First-principles data

formula, space group, case, method, remark, average distance from each atom to its closest neighbor [angstrom], average Ag-site bond length (12 nearest neighbors) [angstrom]
trigonal Ag5 Co6 Ru3, "P3m1, #156", lattice fixed to that of Ru3Co6Cu5, PBEsol, doubtful, 2.423, 2.603